Computed values

ZnHf(SO$_4$)$_3$ (space group R3c, rhombohedral)
functional: r2SCAN
remark: has imaginary modes; without LO-TO splitting
maximum zone-center phonon frequency (no LO-TO splitting): 1363 cm⁻¹

BiFeSe (space group Pbca), at 300 K
functional: r2SCAN
remark: metallic, and in good metals electrons carry most of the heat; the lattice part leaves out scattering by electrons, so may be too high
lattice thermal conductivity κ$_L$: 2.2 W m⁻¹ K⁻¹
monoisotopic lattice thermal conductivity: 2.3 W m⁻¹ K⁻¹
lattice thermal conductivity κ$_L$ for 100 nm grains: 1.5 W m⁻¹ K⁻¹
lattice thermal diffusivity: 1.3 mm²/s
constant-volume volumetric heat capacity ρc_v: 1.78 MJ/(m³ K)
heat-capacity-weighted anharmonic phonon linewidth as a percentage of frequency: 1.8

Sc$_2$Nb$_3$Ge$_4$ (space group Pnma, orthorhombic), Nb 3d core-level photoemission, reference: niobium, in space group 229
functional: r2SCAN
binding energy relative to the Fermi level: 202.93 eV
core-level shift: 0.63 eV
core-level shift in the initial-state approximation: 0.65 eV
screening contribution to the core-level shift: -0.02 eV

MgCd2Se3 (space group Imm2)
functional: r2SCAN and r2SCAN+rVV10
maximum polar LO phonon wavenumber: 308 cm⁻¹